DFT results

Calculations on the (11-20) surface of Al4BiAs2Sb (R3m) (8.5 Å film) with PBE+D3 (remark: doubtful: it includes the strain energy of another functional's geometry) yield a surface energy per unit area of 0.67 J/m^2.
Calculations on a neutral Lu interstitial in fluorite-type LuH2 (Fm-3m) (24-atom cell) with DFT (r2SCAN) yield a largest displacement of a host atom of 0.231 Å.
With DFT (r2SCAN), we obtain for TaMo (Cmmm) a density of states within about 0.4 eV of the Fermi energy of 0.679 states/eV per atom.
Calculations on the (100) surface of LaSi2NbO8 (I-4m2) (10.4 Å film) with DFT (PBEsol) yield a VBM depth below vacuum of 6.95 eV.
Calculations on Al2PAs (P3m1) with DFT (LDA) yield a calculated maximum gap around the Fermi energy of 1.198 eV and a calculated gap between the highest occupied and lowest unoccupied levels of 1.198 eV.
Calculations on In$_{12}$P$_{6}$As$_{3}$Bi$_{2}$Sb (P1) with PET-OMat-S (machine-learned potential) yield a V/N of 30.1 Å³/atom.
With DFT (r2SCAN), we obtain for an Ag-for-Hg substitution in Hg$_{2}$ZnTe$_{3}$ (C2) (1 out of 8) a calculated maximum gap around the Fermi energy of 0.584 eV and a calculated gap between the highest occupied and lowest unoccupied levels of 0.000 eV.
Calculations on Hf2TiS6 (C2/m) with r2SCAN+D3(BJ) yield a lattice constant a of 18.45 Å, a b of 3.556 Å, a lattice parameter c of 5.803 Å, a ρ of 5.210 g/cm3, a mean nearest-neighbour distance of 2.474 Å and a lattice angle β of the conventional cell of 90.08 °.
Calculations on a neutral Al-on-Ga antisite defect (site 2 of 2) in Ga$_{2}$Al$_{3}$Sb$_{5}$ (Cm) (30-atom supercell, elemental reference states) with DFT (r2SCAN) (remark: doubtful: it includes the strain energy of another functional's geometry) yield a formation enthalpy of -0.08 eV.
With vdW-DF, we obtain for a sheet of H2FeO2 (P-3m1) (1 layer) a highest spin magnetic moment among all atomic sites of 3.651 Bohr magnetons.
Calculations on Ag substituting for Ba in Ba2BiTaO6 (R-3) (1 in 6) with DFT (PBEsol) (remark: doubtful: the moment doesn't fit the electron count, so bands are partly filled on this k-mesh) yield a net spin magnetic moment per cell of 0.578 Bohr magnetons and a highest spin magnetic moment among all atomic sites of 0.046 Bohr magnetons.
Calculations on Mg4I5Br3 (Cm) with PBE+D3(BJ) yield a V/N of 31.1 Å³/atom.